{"formula": "gaseous MoCpCl(CO)3", "case": "name: tricarbonylchloro(cyclopentadienyl)molybdenum", "xc": "ωB97X-D3(BJ)", "max. bond angle C-Mo-Cl [°]": 136, "smallest C–Mo–Cp(centroid) angle [°]": 113, "maximum C–Mo–Cp_cent angle [°]": 125, "Cl–Mo–Cg angle (Cg = Cp ring centroid) [°]": 111}